SrCuP [P63/mmc] by WC+SOC -> electronic DOS in a window of about ±0.2 eV centered on the Fermi energy 0.124 states/eV per atom